Computed values

HfO2 (space group P42/nmc), Mg on Hf's site / DD-RSH-CAM / (0/2+) thermodynamic transition level above the valence band edge 1.68 eV / (0/2+) thermodynamic transition level below the conduction band edge 5.64 eV / (2-/0) thermodynamic transition level above the valence band edge 2.27 eV / (2-/0) thermodynamic transition level below the conduction band edge 5.05 eV